compound & symmetry & case & functional & density of states N(E) averaged over approximately E_F ± 0.4 eV [states/eV per atom] \\
\hline
CuIrMg3Y3Zn & P3 & neutral C interstitial defect, 27-atom cell & PBEsol & 0.701 \\